{"compound": "Zr2Sc2N3", "system": "thin film exposing the (001) face, film thickness ~11 Å, plane indexed on the ordered lattice, Hf replacing the outermost Zr atoms", "method": "mBEEF", "density of states within about 0.2 eV of the Fermi level [states/eV per atom]": 0.484}
{"compound": "Zr3Se4", "system": "thin film exposing the (001) face, t ≈ 12 Å, outermost Se atoms replaced with Te", "method": "BEEF-vdW", "density of states within about 0.2 eV of the Fermi level [states/eV per atom]": 0.443}